* cubic NiSi2 (nickel disilicide) (space group Fm-3m), vacancy-assisted Cr migration, substitutional on the Ni site, paired with V_Ni: PBEsol on r2SCAN geometries (remark: not checked against measurements) solute–vacancy binding energy (positive = attractive) 0.05 eV
* NbC (space group Fm-3m), Mn migration by the vacancy mechanism, on Nb's site, paired with a vacancy of Nb: RPBE on r2SCAN geometries (remark: not checked against measurements; the ideal crystal is unstable in this method) solute–vacancy binding energy (positive = attractive) 0.15 eV
* TaB2 (space group P6/mmm), Mn migration by the vacancy mechanism, on Ta's site, paired with a vacancy of Ta: r2SCAN (remark: not checked against measurements; the ideal crystal is unstable in this method) solute–vacancy binding energy (positive = attractive) 0.01 eV
* cubic ZrN (zirconium nitride) (space group Fm-3m), vacancy-assisted Ir migration, substitutional on the N site, paired with V_N: PBEsol on r2SCAN geometries (remark: not checked against measurements) solute–vacancy binding energy (positive = attractive) 0.03 eV